## IrRh4Al5 (P4/m)
r²SCAN results
volume: 13.2 Å^3/atom

## La2CuAl3 (P3m1)
PBEsol results
formation energy: -0.35 eV/atom

## Cd3HgZn2Te6 (P3m1), at p = 1.5 GPa
HISS+SOC results
theoretical E_g (direct): 1.204 eV

## TaTiSi2 (Pmn21)
PET-MAD-S 1.6 (machine-learned potential) results
G_H: 106.6 GPa
Young's modulus (Voigt–Reuss–Hill average): 263.9 GPa
polycrystalline Poisson's ratio ν (Hill average): 0.238
longitudinal wave speed c_L in a polycrystal: 6.227 km s⁻¹
v_t (polycrystal): 3.651 km s⁻¹
Debye temperature from elastic wave velocities: 490.9 K

## Y2VAu3 (R-3m)
HSE12s results
net magnetization: 0.75 Bohr magnetons per atom

## Sc2SSe2 (Immm)
MACE-MPA-0 (machine-learned potential) results
bulk modulus B: 43 GPa

## InGa6P7 (Imm2)
r²SCAN results
static relative permittivity: 11.7

## Hf3InB (Pm-3m)
PBEsol results
bulk modulus B: 133 GPa